Simulation summary

Task: estimate the PET-OMat-S (machine-learned potential) result for the (110) surface plane of CaLa2Ni4Ga2 (C2/m) (7.6 Å film).
Answer: surface energy per unit area 1.05 J/m^2

Task: estimate the r2SCAN result for Ni9Al2Si (P4/mmm).
Answer: DOS near E_F (about ±0.4 eV) 0.901 states/eV per atom

Task: estimate the r2SCAN+D3(BJ)-ATM result for Ag substituting for Si in orthorhombic BeSiN2 (Pna21) (1 in 8).
Answer: cell spin magnetic moment 3 Bohr magnetons and maximum local spin moment 0.530 Bohr magnetons

Q: What does EAM (force field) give for Ta4Pt (P-1)?
A: The G_H is 60.02 GPa, the polycrystalline Young's modulus (Hill) is 162.8 GPa, the c11 is 268.5 GPa, the c12 is 137.5 GPa, the c13 is 162.9 GPa and the c33 is 237.0 GPa.

Task: estimate the r2SCAN result for the (110) surface of Mn4CuAl5 (P4/mmm) (3.9 Å film).
Answer: calculated bandgap 0.00 eV

Q: What does HSE06 give for Ba2SiS4 (P21/m)?
A: The calculated maximum bandgap in the neighbourhood of the Fermi energy is 4.169 eV and the calculated HOMO-LUMO gap is 4.169 eV.

Task: estimate the PBEsol result for the (110) surface plane of TaNbVW (F-43m) (11.2 Å film).
Answer: calculated bandgap 0.00 eV

Task: estimate the EV93 result for the (110) surface of CsAuTe2Se (C2/c) (11.6 Å film).
Answer: ionization potential (IP) 3.56 eV

Q: What does HSE06 give for B2 ThSe (remark: doubtful: it includes the strain energy of another functional's geometry)?
A: The enthalpy of formation is -1.58 eV per atom.

Q: What does r2SCAN give for the (100) surface plane of CaRhSi (P4/nmm) (4.1 Å film)?
A: The work function Φ is 3.25 eV.

Q: What does r2SCAN give for the (11-20) surface plane of ordered Mg0.4Zn0.6S0.2Te0.8 (R3m) (6.4 Å film)?
A: The ionization potential (IP) is 5.58 eV.

Task: estimate the optB88-vdW result for ordered Ga3.5Al0.5N3P (P3m1).
Answer: DOS near E_F (about ±0.4 eV) 0.053 states/eV per atom